- OH-terminated amorphous SiO2 (4.1 OH nm⁻²), trimethylgallium adsorbed on a full inhibitor layer of (dimethylamino)trimethylsilane (bound by SiMe3(NMe2) + H* → SiC3H9* + C2H7N; 2.8 per nm²), 1.45 nm² cell: optB88-vdW//r2SCAN+rVV10 (remark: not checked against measurements; one patch of a glass that a learned potential made; the slab has a lower form) molecular adsorption energy (negative if bound) -0.69 eV
- TiN (100), bare, reaction Ru(tmm)(CO)3 → Ru(tmm)(CO)2* + CO* (Ru(tmm)(CO)3 = tricarbonyl(trimethylenemethane)ruthenium) at a full inhibitor layer of octylphosphonic acid (bound by OctPO3H2 → PC8H18O3* + ½ H2; 5.0 per nm²), less one molecule per cell,, 1.78 nm² cell: rev-vdW-DF2//r2SCAN+rVV10 (remark: not checked against measurements; from a constrained structure, not a true saddle) apparent barrier (transition state vs. separated reactants) 3.28 eV, inhibitor-induced shift in transition-state energy (inhibited minus uninhibited surface, each at its best site) 3.58 eV
- bare W(110), reaction C2H3O2* → C2H3O* + O* at a full inhibitor layer of acetic acid (bound by AcOH → C2H3O2* + ½ H2; 7.4 per nm²), 1.48 nm² cell: transition-state theory on rev-vdW-DF2//r2SCAN+rVV10 (remark: r2SCAN+rVV10 missed its lab check on layers' densities and losses; the products may lie far above their lowest places; with estimated vibrations) log10(k_rev/s⁻¹) at 250 °C 11.2
- OH-terminated amorphous HfO2 (6.7 OH nm⁻²), reaction OctPO3H2* → OctPO3H2 at a full inhibitor layer of octylphosphonic acid (bound by OctPO3H2 + OH* → PC8H17O3* + H* + H2O; 5.0 per nm²), 1.19 nm² cell: ωB97M-V//r2SCAN+rVV10 (remark: r2SCAN+rVV10 missed its lab check on layers' densities and losses; from a constrained structure, not a true saddle; one patch of a glass that a learned potential made) activation energy 0.49 eV
- Ru(0001) (clean surface), reaction [C12H28NSi]* + HfCl4 → Cl* + [C12H28NSi]HfCl3* at a full inhibitor layer of (dimethylamino)dimethyl(octyl)silane (bound by SiMe2(nOct)(NMe2) → SiC12H28N* + ½ H2; 1.9 per nm²), 1.57 nm² cell, gas at 10 Pa: transition-state theory on rev-vdW-DF2//r2SCAN+rVV10 (remark: not checked against measurements; an unconfirmed saddle; the product can fall back, so it assumes a further step that takes 1 s; with estimated vibrations) log10(r_net / s⁻¹) per site at 150 °C, competing reactions neglected -17.2, log10(r_net / s⁻¹) per site at 250 °C, competing reactions neglected -16.5, log10(r_net / s⁻¹) per site at 350 °C, competing reactions neglected -16.1
- Cu(100) (clean surface), reaction MoCl5 → MoCl4* + Cl* at a full inhibitor layer of aniline (bound by aniline → C6H6N* + ½ H2; 3.9 per nm²), 1.01 nm² cell: optB88-vdW//r2SCAN+rVV10 (remark: not checked against measurements; the inhibitors move aside, over an unknown barrier) ΔEr for forming the adsorbed products from the non-interacting reactants -1.49 eV